[r²SCAN-D4//ωB97X-D3(BJ)] the gas-phase dissociative electron attachment e⁻ + TaCl3(OtBu) → TaCl3⁻ + OtBu (remark: not checked against measurements; a ground state's spin is unsure): minimum energy thermochemically required for the reaction at 0 K = 3.35 eV
[B2GP-PLYP-D3(BJ)//ωB97X-D3(BJ)] gas-phase dissociative electron attachment e⁻ + HfCl(NMe2) → HfCl⁻ + NMe2 (remark: not checked against measurements; the spin-orbit correction may lower a closed shell slightly too much): minimum energy thermochemically required for the reaction at 0 K = 3.88 eV
[PBE0-D3(BJ)//ωB97X-D3(BJ)] electron-attachment-induced cleavage of vapor-phase CHClBr2 into neutral CClBr2 and the atomic hydrogen anion (remark: not checked against measurements): minimum energy thermochemically required for the reaction at 0 K = 3.18 eV
[PBE0-D3(BJ)//ωB97X-D3(BJ)] the gas-phase dissociative ionization e⁻ + CuH → Cu⁺ + H + 2 e⁻ (remark: not checked against measurements): minimum energy thermochemically required for the reaction at 0 K = 10.54 eV
[B2GP-PLYP-D3(BJ)//ωB97X-D3(BJ)] gas-phase dissociative electron attachment e⁻ + GeMe2(NMe2) → GeMe2 + NMe2⁻ (remark: not checked against measurements; a structure keeps a stray imaginary mode): minimum energy thermochemically required for the reaction at 0 K = 1.63 eV
[r²SCAN-D4//ωB97X-D3(BJ)] gas-phase dissociative ionization e⁻ + ZnEt(OH) → Zn(OH) + C2H5⁺ + 2 e⁻ (remark: not checked against measurements): minimum energy thermochemically required for the reaction at 0 K = 11.04 eV
[PBE0-D3(BJ)//ωB97X-D3(BJ)] gas-phase dissociative ionization e⁻ + ZnCl2(thf) → ZnCl2 + THF⁺ + 2 e⁻, thf: tetrahydrofuran (remark: not checked against measurements): minimum energy thermochemically required for the reaction at 0 K = 9.82 eV
[ωB97M-V//ωB97X-D3(BJ)] electron-attachment-induced cleavage of vapor-phase RuH2(CO)4 into neutral RuH(CO)4 and the atomic hydrogen anion (remark: not checked against measurements): minimum energy thermochemically required for the reaction at 0 K = 2.36 eV
[CCSD(T)//ωB97X-D3(BJ)] F⁻ + CF2OCFCF2 channel in DEA to gaseous CF3OCF=CF2, parent molecule: perfluoro(methyl vinyl ether) (remark: not checked against measurements): minimum energy thermochemically required for the reaction at 0 K = 2.12 eV
[r²SCAN-D4//ωB97X-D3(BJ)] dissociative attachment process e + SiClBr3 → Cl + SiBr3⁻ in the gas phase (remark: not checked against measurements): minimum energy thermochemically required for the reaction at 0 K = 1.45 eV
[r²SCAN-D4//ωB97X-D3(BJ)] gas-phase dissociative ionization e⁻ + MoO2Cl(NEtMe) → MoO2(NEtMe) + Cl⁺ + 2 e⁻ (remark: not checked against measurements): minimum energy thermochemically required for the reaction at 0 K = 17.49 eV
[B2GP-PLYP-D3(BJ)//ωB97X-D3(BJ)] gas-phase dissociative ionization e⁻ + n-C6H14 → CH3CHCH2CH2CH2CH3 + H⁺ + 2 e⁻, parent molecule: hexane (remark: this method's mean absolute error is over its lab check's limit): minimum energy thermochemically required for the reaction at 0 K = 17.66 eV
[ωB97M-V//ωB97X-D3(BJ)] dissociative attachment process e + FSO3H → F + SO2(OH)⁻ in the gas phase, parent molecule: fluorosulfonic acid (remark: not checked against measurements): minimum energy thermochemically required for the reaction at 0 K = 1.29 eV
[ωB97M-V//ωB97X-D3(BJ)] dissociative ionization of gaseous CF3CH2OCF2CHF2 into CHF2CFOCH2CF3 + F⁺ + 2 e⁻ by electron impact, parent molecule: 1,1,2,2-tetrafluoroethyl 2,2,2-trifluoroethyl ether: minimum energy thermochemically required for the reaction at 0 K = 22.69 eV
[PBE0-D3(BJ)//ωB97X-D3(BJ)] gas-phase dissociative ionization e⁻ + AlMe(tBu) → Al(tBu)⁺ + CH3 + 2 e⁻ (remark: not checked against measurements): minimum energy thermochemically required for the reaction at 0 K = 8.82 eV
[ωB97M-V//ωB97X-D3(BJ)] electron-attachment-induced cleavage of vapor-phase SiHF2Br into neutral SiF2Br and the atomic hydrogen anion (remark: not checked against measurements): minimum energy thermochemically required for the reaction at 0 K = 3.32 eV
[PBE0-D3(BJ)//ωB97X-D3(BJ)] SiH3⁺ + P(SiH3)2 + 2e⁻ fragmentation channel of gas-phase P(SiH3)3 under electron impact (remark: not checked against measurements): minimum energy thermochemically required for the reaction at 0 K = 11.31 eV
[r²SCAN-D4//ωB97X-D3(BJ)] gas-phase ion-pair formation e⁻ + Rh(iPr-amd)(CO)2 → Rh(iPr-amd)(CO)⁻ + CO⁺ + e⁻, iPr-amd: N,N'-diisopropylacetamidinato (remark: not checked against measurements): minimum energy thermochemically required for the reaction at 0 K = 15.02 eV
[ωB97M-V//ωB97X-D3(BJ)] gas-phase DI channel e⁻ + CoCl(CO) → 2e⁻ + Co(CO)⁺ + Cl (remark: not checked against measurements): minimum energy thermochemically required for the reaction at 0 K = 11.34 eV
[PBE0-D3(BJ)//ωB97X-D3(BJ)] the gas-phase dissociative electron attachment e⁻ + OsO2F2 → OsOF2 + O⁻ (remark: not checked against measurements): minimum energy thermochemically required for the reaction at 0 K = 3.28 eV
[B2GP-PLYP-D3(BJ)//ωB97X-D3(BJ)] gas-phase DI channel e⁻ + AsOF2 → 2e⁻ + AsOF⁺ + F (remark: not checked against measurements): minimum energy thermochemically required for the reaction at 0 K = 13.62 eV
[B2GP-PLYP-D3(BJ)//ωB97X-D3(BJ)] the gas-phase dissociative electron attachment e⁻ + IrCp(CO)(N2) → Ir(CO)(N2) + Cp⁻ (remark: not checked against measurements): minimum energy thermochemically required for the reaction at 0 K = 1.88 eV
[PBE0-D3(BJ)//ωB97X-D3(BJ)] dissociative attachment process e + PdBr2 → Br + PdBr⁻ in the gas phase (remark: not checked against measurements): minimum energy thermochemically required for the reaction at 0 K = -0.18 eV
[CCSD(T)//ωB97X-D3(BJ)] dissociative ionization of gaseous HfF2(NH3) into HfF(NH3) + F⁺ + 2 e⁻ by electron impact (remark: not checked against measurements; the spin-orbit correction may lower a closed shell slightly too much): minimum energy thermochemically required for the reaction at 0 K = 24.12 eV